First-principles data

At the PET-OMAD-S (machine-learned potential) level, Ag2YPS4 [C2/m] shows a V/N of 18.5 Å^3/atom.

At the PBE level, HfWN2 [P-6m2] (-1.2% biaxial strain in the (0001) plane) shows a V/N of 10.8 Å^3/atom.

According to PBE, InGa2AlO6 [Cm] has a V/N of 11.6 Å^3/atom.

At the PBEsol level, CaZnZr2O6 [P4/mmm] shows a V/N of 13.6 Å^3/atom.